Simulation summary

Q: What does RPBE ΔSCF on r2SCAN+rVV10 geometries give for a surface Co atom (bonded to H and 9 Co; level with the adsorbate-free surface's top heavy atom; one of 2 alike) beside reacted PhSH (split into C6H5S (on Co) and H (on Co)) on bare Co(0001) (coverage 1.19 per nm²) (remark: its lab check passed, but had no case like this; its calibration, in a metal, may not carry over; other products may be lower; about the mean of a spin-split line)?
A: The Co 2p3/2 core-level binding energy relative to EF (calibrated against one experimental peak) is 778.20 eV.